| crystal | case | method | remark | result |
|---|---|---|---|---|
| the gas-phase dissociative ionization e⁻ + C2N2 → CN⁺ + CN + 2 e⁻ | parent molecule: cyanogen | B2GP-PLYP-D3(BJ)//ωB97X-D3(BJ) | this method's mean absolute error is over its lab check's limit | thermodynamic energy threshold E_thr at 0 K 20.27 eV |
| a-In–Ga–Zn–O with cation ratio In:Ga:Zn = 1:1:4 | O atom (bonded to 1 In, 1 Ga and 1 Zn; 3.37 Å from the defect) at an O vacancy (charge +2; the missing O was bonded to 1 Ga and 3 Zn; nearest metals Zn at 1.8 Å, Zn at 2.3 Å, Zn at 2.3 Å, Ga at 2.3 Å and Ga at 3.2 Å) | LAK on r2SCAN geometries | such values missed their lab check; a learned potential made the glass; includes a lasting rearrangement of the glass | ¹⁷O quadrupole coupling constant (C_Q) -3.17 MHz |
| clean TiN(100) | reaction [C2H5O]* + MoF6 → F* + [C2H5O]MoF5 at a full inhibitor layer of ethanol (bound by EtOH → C2H5O* + ½ H2; 6.7 per nm²), 1.78 nm² surface unit cell, gas-phase pressure of 10 Pa | transition-state theory on rev-vdW-DF2//r2SCAN+rVV10 | not checked against measurements; each molecule is taken to wait as the bound ion; from a constrained structure, not a true saddle; its electronic state is in doubt; the adsorbed precursor is ionized, so this holds only at about one per cell; with estimated vibrations | Arrhenius activation energy of the surface reaction starting from the adsorbed state at 400 °C 1.65 eV; log10 k_fwd (k_fwd in s⁻¹, adsorbed reactant) at 400 °C -1.6 |
| reaction Ir(acac)2* → Ir(CH3C(O)CHC(CH2)O)(acac)* + H* on Al/Ir-terminated IrAl(110) | acac: acetylacetonate | optB88-vdW//rev-vdW-DF2 | the same calculation in rev-vdW-DF2 missed its lab check | ETS − EIS, with the adsorbed reactant as initial state 0.44 eV |